First-principles data

compound, system, method, remark, "core-level Hf 4f7/2 binding energy (from the vacuum level, calibrated to one measured line) [eV]"
"fluorinated monoclinic HfO2(001), with 7.6 bridging F per nm²", surface Hf atom (bonded to 4 O and 2 F; 1.1 Å below the surface's top heavy atom; one of 4 alike), r2SCAN ΔSCF on r2SCAN+rVV10 geometries, "its lab check passed, but had no case like this; one of several forms of this termination; the surface is metastable, as it has a lower form; its calibration, in a metal, may not carry over; less sure for a transition metal in a compound", 22.73